Compound & Symmetry & Functional & Remark & Result \\
\hline
P63mc CdSe(11-20) on P-3m1 La2O3(01-11), fit 2 & - & r2SCAN+rVV10 & - & work of separation 0.504 J/m2; minimum distance across the interface d_min 2.17 angstrom; interface dipole (ID) 1.09 eV \\
PrSF(001) (P4/nmm)/GaN(100) (F4̄3m) & - & r2SCAN+rVV10 & - & work of separation 2.10 J/m2; minimum distance across the interface d_min 1.68 angstrom; interface dipole (ID) -2.33 eV \\
P-4m2 InGaSb2(100) [zincblende (110)] on Cmcm SnSe(010) & - & r2SCAN+rVV10 with HSE06 band edges & - & VBO (InGaSb₂ relative to SnSe) 0.328 eV; CBO (InGaSb₂ relative to SnSe) -0.0493 eV \\
ThNiSn(110) (F4̄3m) on ZnF₂(110) (P4₂/mnm), lattice match 2 & - & r2SCAN+rVV10 with HSE06 band edges & - & VBO (ThNiSn relative to ZnF₂) 4.89 eV; CBO (ThNiSn relative to ZnF₂) -1.04 eV \\
a-P₀.₈La₀.₂O₂.₃ on GaN & - & dielectric-dependent PBE0 & a learned potential made the glass & calculated energy gap of the insulator 9.03 eV \\
Ta2Ga & I4/mcm & r²SCAN & - & mass per unit volume 14.26 g cm⁻³; energy above the lowest-energy combination of other phases -3 meV atom⁻¹; energy of cohesion 6.56 eV per atom; total DOS at the Fermi energy 0.46 per eV per atom \\
C2/m TaAs2(20-1) on P-3m1 Ta2C(0001), fit 2 & - & r2SCAN+rVV10 & - & work of separation 4.22 J/m2; minimum distance across the interface d_min 2.53 angstrom; contact potential difference V_CPD 0.154 eV \\
Bi₂TeO₆(010) (Cmce)/Cu₂ZnGeS₄(001) (I4̄2m) & - & r2SCAN+rVV10 & - & work of separation 0.709 J/m2; minimum distance across the interface d_min 2.11 angstrom; interface dipole (ID) 0.701 eV \\
NbAs₂(001) (C2/m)/MoS₂(0001) (R3m) & - & r2SCAN+rVV10 & - & minimum distance across the interface d_min 2.43 angstrom; interface dipole (ID) -0.770 eV \\
Ir(111) (Fm3̄m)/Ge(111) (Fd3̄m) & - & r2SCAN+rVV10 & this method failed a lab check: work of separation & work of separation 2.89 J/m2 \\
AlInAs₂(100) (P4̄m2) [zincblende (110)] on InP(110) (F4̄3m) & - & r2SCAN+rVV10 with HSE06 band edges & - & VBO (AlInAs₂ relative to InP) 0.256 eV; CBO (AlInAs₂ relative to InP) 0.272 eV \\
single-layer SnSe on a Zr(0001) electrode & - & r2SCAN+rVV10 with HSE06 band edges & the sheet didn't stay whole; this method failed a lab check: a barrier's change between two contacts, against spectra & n-type Schottky barrier 0.875 eV; p-type Schottky barrier 0.670 eV \\
Fdd2 Y3Ge5(001) on P-4m2 InGaAs2(112) [zincblende (110)] & - & r2SCAN+rVV10 & - & minimum distance across the interface d_min 2.46 angstrom; interface dipole (ID) -0.223 eV \\
amorphous Al0.6Zn0.4O1.3 on GaN & - & r2SCAN with hybrid band edges & a learned potential made the glass; this method failed a lab check: barrier for electrons & CBO (Al₀.₆Zn₀.₄O₁.₃ relative to GaN) 1.34 eV \\
AlGa₃N₄(010) (Cm) [wurtzite (11-20)] on SrTe(100) (Fm3̄m) & - & r2SCAN+rVV10 with HSE06 band edges & - & VBO (AlGa₃N₄ relative to SrTe) -1.49 eV; CBO (AlGa₃N₄ relative to SrTe) 0.0418 eV \\
CsBr(110) (Pm3̄m)/AlF₃(112̄0) (R3̄c), lattice match 2 & - & r2SCAN+rVV10 & - & work of separation 0.390 J/m2; minimum distance across the interface d_min 2.44 angstrom; interface dipole (ID) -1.74 eV \\
LaOS(201) (Cmce)/Cu₂CdSiTe₄(001) (I4̄2m) & - & r2SCAN+rVV10 & - & work of separation 0.609 J/m2; minimum distance across the interface d_min 1.90 angstrom; interface dipole (ID) -0.592 eV \\
Y₂SiO₅(201̄) (C2/c)/Nb₂O₅(001) (C2/c) & - & r2SCAN+rVV10 & - & work of separation 1.71 J/m2; minimum distance across the interface d_min 1.95 angstrom; interface dipole (ID) -1.47 eV \\
sodalite-type Al₆Cd₄O₁₂Te & - & r²SCAN & - & calculated Eg (direct) 3.15 eV \\
Cs₂Se₃(010) (Cmc2₁) on MgS(100) (Fm3̄m), lattice match 2 & - & r2SCAN+rVV10 with HSE06 band edges & - & VBO (Cs₂Se₃ relative to MgS) 0.819 eV; CBO (Cs₂Se₃ relative to MgS) -1.38 eV \\
AlInP₂(001) (P4̄m2) [zincblende (100)]/BaSnO₃(100) (Pm3̄m), lattice match 2 & - & r2SCAN+rVV10 & - & work of separation 1.51 J/m2; minimum distance across the interface d_min 2.18 angstrom; interface dipole (ID) 0.530 eV \\
vertical CdI₂/PtS₂ heterostructure of monolayers & - & r2SCAN+rVV10 with HSE06 band edges & - & CBO (CdI₂ relative to PtS₂) 0.680 eV \\
ScRh₃(111) (Pm3̄m)/BeO(0001)A (P6₃mc) & - & r2SCAN+rVV10 & - & minimum distance across the interface d_min 2.17 angstrom; interface dipole (ID) 1.05 eV \\
K(100) (Im3̄m)/BaTiO₃(100) (Amm2) & - & r2SCAN+rVV10 & - & minimum distance across the interface d_min 2.62 angstrom; interface dipole (ID) -1.99 eV \\